{"formula": "hexagonal NiAs (10-10)/fcc Cu (100) stack, lattice match 3", "xc": "r²SCAN+rVV10", "work of separation [J/m^2]": 2.28, "minimum interfacial distance [Å]": 2.21, "Φ(NiAs) − Φ(Cu) [eV]": 0.447}
{"formula": "rhombohedral RbTbSe2 (0001)/hexagonal MoTe2 (0001) stack, lattice match 2", "xc": "r²SCAN+rVV10", "work of separation [J/m^2]": 0.268, "minimum interfacial distance [Å]": 3.62, "interface dipole potential step ΔV [eV]": -2.67}
{"formula": "monolayer MoSe2 on HfN(100)", "xc": "r²SCAN+rVV10", "W_ad (unrelaxed) [J/m^2]": 1.26, "interface distance d [Å]": 2.90, "work function Φ of the contact [eV]": 2.29, "vacuum level shift on adding the 2D layer [eV]": 2.02}
{"formula": "hexagonal Mg (0001) deposited on hexagonal SrAgP (10-12), lattice match 2", "xc": "r²SCAN+rVV10 with HSE06 band edges", "remark": "this method failed a lab check: a barrier's change between two metals on one substrate", "electron Schottky barrier [eV]": 0.742, "hole Schottky barrier [eV]": 0.201}
{"formula": "Pm-3m CuAu3(100) on P-4m2 CdZnTe2(001) [zincblende (100)]", "xc": "r²SCAN+rVV10", "minimum interfacial distance [Å]": 2.53, "interface dipole potential step ΔV [eV]": 0.576}
{"formula": "Pb(111) on YVO4(100) (zircon structure)", "xc": "r²SCAN+rVV10 with HSE06 band edges", "electron Schottky barrier [eV]": 0.274}
{"formula": "monolayer CaI2 stacked on monolayer PtSSe", "xc": "r²SCAN+rVV10 with HSE06 band edges", "remark": "this method failed a lab check: barrier for holes", "valence-band edge of PtSSe above that of CaI2 [eV]": 1.10}
{"formula": "cubic RuAl (110)/half-Heusler VFeSb (110) stack, lattice match 2", "xc": "r²SCAN+rVV10", "remark": "this method failed a lab check: work of separation", "work of separation [J/m^2]": 3.98}
{"formula": "MoSeTe on WTeS", "xc": "r²SCAN+rVV10 with HSE06 band edges", "conduction-band edge of MoSeTe above that of WTeS [eV]": 0.893}
{"formula": "junction between Si0.5Ge0.5 and Si, pseudomorphic on Si(001)", "xc": "HSE06+SOC", "conduction-band edge of Si above that of Si0.5Ge0.5 [eV]": -0.180, "valence-band edge of Si0.5Ge0.5 above that of Si [eV]": 0.522, "calculated band gap E_g of Si0.5Ge0.5 [eV]": 0.781, "calculated band gap E_g of Si [eV]": 1.12, "experiment": "the interface of Si with Si0.5Ge0.5: conduction band offset = 130 meV (Si0.5Ge0.5's edge is the higher, film, strained, on Si0.75Ge0.25 buffer, error 60 meV, in situ x-ray photoemission), valence band offset = 240 meV (Si0.5Ge0.5's edge is the higher, film, strained, on Si0.75Ge0.25 buffer, error 60 meV, in situ x-ray photoemission)"}
{"formula": "monolayer MoSTe stacked on monolayer PtSTe", "xc": "r²SCAN+rVV10 with HSE06 band edges", "remark": "this method failed a lab check: barrier for holes", "valence-band edge of PtSTe above that of MoSTe [eV]": -0.129}
{"formula": "MgF2 (110) (rutile structure) with an Al3Sc (111) overlayer", "xc": "r²SCAN+rVV10", "interface spacing [Å]": 2.10}
{"formula": "Rh(001) on ZnO(10−10) (wurtzite structure)", "xc": "r²SCAN+rVV10 with HSE06 band edges", "electron Schottky barrier [eV]": 0.482}
{"formula": "hexagonal ZnS (10-10) [4H polytype]/orthorhombic Ba3P4 (110) stack", "xc": "r²SCAN+rVV10", "work of separation [J/m^2]": 0.777, "minimum interfacial distance [Å]": 2.30, "interface dipole potential step ΔV [eV]": 1.90}
{"formula": "Pnma Pt3Ge2(100) on Pna21 MgGeN2(100)", "xc": "r²SCAN+rVV10 with HSE06 band edges", "remark": "this method failed a lab check: a barrier's change between two metals on one substrate", "electron Schottky barrier [eV]": 2.27, "hole Schottky barrier [eV]": 1.90}
{"formula": "rutile RuO2 (100)/cubic ZnSe (110) stack", "xc": "r²SCAN+rVV10", "remark": "this method failed a lab check: work of separation", "work of separation [J/m^2]": 0.773}
{"formula": "orthorhombic GeS (001)/ferroelectric orthorhombic HfO2 (110), lattice match 2", "xc": "r²SCAN+rVV10 with HSE06 band edges", "valence-band edge of GeS above that of HfO2 [eV]": 2.88, "conduction-band edge of GeS above that of HfO2 [eV]": -1.48}
{"formula": "fcc Rh (100)/tetragonal Sr3Ti2O7 (001) stack", "xc": "r²SCAN+rVV10", "remark": "this method failed a lab check: work of separation", "work of separation [J/m^2]": 1.43}
{"formula": "junction between AlN and Al0.125Ga0.875N, pseudomorphic on Al0.5Ga0.5N(10−10)", "xc": "HSE06+SOC", "conduction-band edge of Al0.125Ga0.875N above that of AlN [eV]": -1.06, "calculated band gap E_g of AlN [eV]": 5.47, "calculated band gap E_g of Al0.125Ga0.875N [eV]": 3.62}
{"formula": "monolayer BiI3 stacked on monolayer SnSe2", "xc": "r²SCAN+rVV10", "E_b [meV/Å^2]": 10.2, "interlayer separation [Å]": 3.65, "potential step due to the interface dipole [eV]": -0.0397}
{"formula": "cubic TiC (100)/scheelite-type HfGeO4 (001) stack", "xc": "r²SCAN+rVV10", "minimum interfacial distance [Å]": 2.01, "interface dipole potential step ΔV [eV]": -0.391}
{"formula": "bcc Li (100)/cubic AlP (100) stack", "xc": "r²SCAN+rVV10", "minimum interfacial distance [Å]": 2.36, "interface dipole potential step ΔV [eV]": -1.09}
{"formula": "rhombohedral Tl2O (0001)/hexagonal MoTe2 (0001) stack", "xc": "r²SCAN+rVV10", "work of separation [J/m^2]": 0.381, "minimum interfacial distance [Å]": 4.00, "interface dipole potential step ΔV [eV]": -0.158}
{"formula": "KCl (110) (rock salt structure) with a RuAl (110) overlayer", "xc": "r²SCAN+rVV10", "remark": "this method failed a lab check: a work of adhesion's change between two substrates", "work of separation [J/m^2]": 0.490, "work of adhesion (limited to the metal's work of cohesion) [J/m^2]": 0.495, "Young–Dupré contact angle [°]": 145}
{"formula": "orthorhombic BaGeO3 (001)/cubic CsF (100) stack", "xc": "r²SCAN+rVV10", "work of separation [J/m^2]": 0.381, "minimum interfacial distance [Å]": 2.62, "interface dipole potential step ΔV [eV]": 1.06}
{"formula": "Pm-3m TmMg(111) on Pm-3m CoAl(111), fit 4", "xc": "r²SCAN+rVV10", "work of separation [J/m^2]": 3.84, "minimum interfacial distance [Å]": 2.43, "Φ(TmMg) − Φ(CoAl) [eV]": -1.61}
{"formula": "monolayer MoTe2 stacked on monolayer GeH", "xc": "r²SCAN+rVV10", "E_b [meV/Å^2]": 9.88, "interlayer separation [Å]": 2.91, "potential step due to the interface dipole [eV]": -0.0155}
{"formula": "monolayer BN stacked on monolayer GeSe", "xc": "r²SCAN+rVV10", "E_b [meV/Å^2]": 16.8, "interlayer separation [Å]": 3.44, "potential step due to the interface dipole [eV]": -0.224}
{"formula": "orthorhombic CaCl2 (010)/anti-Ruddlesden–Popper Ca4Bi2O (001) stack, lattice match 2", "xc": "r²SCAN+rVV10", "work of separation [J/m^2]": 0.350, "minimum interfacial distance [Å]": 2.70, "interface dipole potential step ΔV [eV]": 0.399}
{"formula": "junction between In0.1875Al0.125Ga0.6875As and Al0.875Ga0.125As0.8125P0.1875, pseudomorphic on GaAs(001)", "xc": "HSE06+SOC", "conduction-band edge of Al0.875Ga0.125As0.8125P0.1875 above that of In0.1875Al0.125Ga0.6875As [eV]": 0.139, "valence-band edge of In0.1875Al0.125Ga0.6875As above that of Al0.875Ga0.125As0.8125P0.1875 [eV]": 0.580, "calculated band gap E_g of In0.1875Al0.125Ga0.6875As [eV]": 1.23, "calculated band gap E_g of Al0.875Ga0.125As0.8125P0.1875 [eV]": 1.95}
{"formula": "junction between Si0.0625Ge0.9375 and Al0.5Ga0.5As0.5P0.4375Sb0.0625, pseudomorphic on Ge(110)", "xc": "HSE06+SOC", "remark": "this method failed a lab check: barrier for electrons", "conduction-band edge of Al0.5Ga0.5As0.5P0.4375Sb0.0625 above that of Si0.0625Ge0.9375 [eV]": 0.214}
{"formula": "Hf2Te", "sg": "P6_3/mmc", "xc": "r2SCAN meta-GGA", "shear modulus [GPa]": 66, "Young's modulus of elasticity [GPa]": 165}